| Crystal | Case | Theory | Remark | E_slab+ads − E_slab − E_ads,free [eV] |
|---|---|---|---|---|
| RuCp2 adsorbed on Si(110), with one H on each top Si atom | undissociated, 0.80 molecules/nm² | RPBE-D3//r²SCAN+rVV10 | not checked against measurements | -0.40 |